Simulation summary

| Compound | Symmetry | Case | Theory | Remark | Result |
|---|---|---|---|---|---|
| Si2CGe | No. 156 | antimony on the germanium site (Sb_Ge), 1 in every 9 substituted | DFT (PBEsol) | - | substitutional energy 1.58 eV |
| ScGaS3 | No. 156 | free-standing 2D crystal, 1L | PBE+D3(BJ) | doubtful | conduction band minimum below the vacuum level 3.93 eV |
| Mo4Se7S | - | sheet | DFT (PBE) | doubtful | valence band maximum below the vacuum level 5.27 eV |
| Ac3In | No. 194 | neutral vacancy on the indium sublattice (V_In), supercell of 24 atoms | r2SCAN+D3(BJ) | - | mean density of states in a window of roughly ±0.4 eV centred on E_F 1.140 states/eV per atom |